Crystal; System; Method; Remark; Tungsten 4f7/2 electron binding energy below the Fermi level after calibration against a single experimental peak [eV]; W 4f7/2 binding energy shift relative to the substrate peak [eV]; W 4f7/2 initial-state shift vs. the substrate line [eV]; Final-state contribution to the W 4f7/2 core-level shift relative to the substrate peak [eV]
clean W(110) surface; "surface W atom (bonded to 10 W, and to Cl of the adsorbate; 0.1 Å above the adsorbate-free surface's top heavy atom) beside intact adsorbed HCl, surface concentration Γ = 0.88 nm⁻²"; r2SCAN ΔSCF on r2SCAN+rVV10 geometries; "its lab check passed, but had no case like this; at best metastable, as a reacted form is lower"; 31.27; -0.12; 0.04; -0.16